First-principles data

| Formula | Space group | System | Functional | Remark | Result |
|---|---|---|---|---|---|
| HfTaSe2Te2 | C2/m, No. 12 | ultrathin sheet, number of layers: 1 | r2SCAN+D3(BJ) | - | mean distance to the nearest neighbour 2.682 Å; height between the outermost atoms 3.400 Å; lattice constant a 3.713 Å; lattice constant b 6.449 Å |
| Zr2N | I4_1/amd, No. 141 | (001) face, film 4.8 angstroms in thickness | r2SCAN meta-GGA | - | mean distance to the nearest neighbour 2.276 Å; distance between the film's outermost nuclei 2.657 Å; shortest distance between two atoms 2.273 Å |
| Sr2Pd | I4/mcm, No. 140 | (101) face, film 7.6 angstroms in thickness | r2SCAN meta-GGA | doubtful: the cell's symmetry or starting geometry may have kept it from a lower structure | mean distance to the nearest neighbour 3.076 Å; distance between the film's outermost nuclei 6.052 Å; shortest distance between two atoms 2.962 Å |
| TiZn2 Laves phase | - | (10-10) face, film 8.6 angstroms in thickness | DFT (PBEsol) | - | mean distance to the nearest neighbour 2.556 Å; distance between the film's outermost nuclei 7.552 Å; shortest distance between two atoms 2.378 Å |
| Nb3WMo8 | Immm, No. 71 | (001) face, film 4.7 angstroms in thickness | r2SCAN meta-GGA | - | mean distance to the nearest neighbour 2.579 Å; distance between the film's outermost nuclei 3.036 Å; shortest distance between two atoms 2.470 Å |
| ScRuSi | P-62m | (10-10) surface, 5.9 Å film | r2SCAN meta-GGA | - | mean distance to the nearest neighbour 2.524 Å; distance between the film's outermost nuclei 4.589 Å; shortest distance between two atoms 2.380 Å |
| Cu8Ge | I4/mmm, No. 139 | (100) face, film 7.6 angstroms in thickness | r2SCAN meta-GGA | - | mean distance to the nearest neighbour 2.454 Å; distance between the film's outermost nuclei 6.126 Å; shortest distance between two atoms 2.438 Å |
| LaNbSi3 | P6_3/mmc, No. 194 | (11-20) face, film 12.4 angstroms in thickness | r2SCAN meta-GGA | - | mean distance to the nearest neighbour 2.558 Å; distance between the film's outermost nuclei 11.77 Å; shortest distance between two atoms 2.353 Å |
| VMo4GeSi2 | I4/mcm, No. 140 | (101) face, film 4.3 angstroms in thickness | r2SCAN meta-GGA | - | mean distance to the nearest neighbour 2.485 Å; distance between the film's outermost nuclei 3.103 Å; shortest distance between two atoms 2.357 Å |
| ordered Zr0.5Ti0.5O2 | - | (110) slab, ~7 Å thick ({100} of the parent tetragonal lattice), outermost O replaced by S | DFT (PBEsol) | - | mean distance to the nearest neighbour 2.030 Å; height between the outermost atoms 7.998 Å; distance from a replaced site to the nearest atom of the rest of the film 2.264 Å |
| Ca8PtIn2 | C2/m | (001) surface, 6.7 Å film | r2SCAN meta-GGA | - | mean distance to the nearest neighbour 3.057 Å; distance between the film's outermost nuclei 5.168 Å; shortest distance between two atoms 2.858 Å |
| CdBiS2Cl | C2/m, No. 12 | (010) face, film 7.9 angstroms in thickness | HSE06 hybrid DFT | - | mean distance to the nearest neighbour 2.559 Å; distance between the film's outermost nuclei 6.552 Å; shortest distance between two atoms 2.526 Å |
| Cs4HgP2 | R-3m, No. 166 | (11-20) face, film 15.3 angstroms in thickness | HSE06 hybrid DFT | - | mean distance to the nearest neighbour 3.039 Å; distance between the film's outermost nuclei 12.76 Å; shortest distance between two atoms 2.394 Å |
| HfNbInC | P-3m1, No. 164 | (11-20) face, film 4.8 angstroms in thickness | r2SCAN meta-GGA | - | mean distance to the nearest neighbour 2.341 Å; distance between the film's outermost nuclei 3.222 Å; shortest distance between two atoms 2.088 Å |
| Al3PAs2 | I-4m2, No. 119 | (100) face, film 4.0 angstroms in thickness | DFT (PBEsol) | - | mean distance to the nearest neighbour 2.357 Å; distance between the film's outermost nuclei 2.635 Å; shortest distance between two atoms 2.295 Å |
| GeSi6C | R3m, No. 160 | (11-20) face, film 3.7 angstroms in thickness | r2SCAN meta-GGA | - | mean distance to the nearest neighbour 2.098 Å; distance between the film's outermost nuclei 2.547 Å; shortest distance between two atoms 1.808 Å |